monoclinic ScSbTe3 (P2/m, #10), two-dimensional structure, 1 monolayer
functional: DFT-LDA
electron affinity: 5.07 eV

monoclinic Sc2TiSiO7 (Cm, #8), (0 1 0) face, t_film = 8.7 Å
functional: GGA-PBE
theoretical band gap: 3.77 eV